orthorhombic Mg8UO4(SO4)7 in Cmm2; r2SCAN0; formation energy: -2.25 eV per atom
orthorhombic CsHf4Ti2Si10Te2 in Amm2; r2SCAN+rVV10; formation energy: -0.67 eV per atom
monoclinic PdPtSe2 in P21/c; DFT (r2SCAN); formation energy: -0.39 eV per atom
rhombohedral In7AsP6 in R3; r2SCAN+rVV10; formation energy: -0.35 eV per atom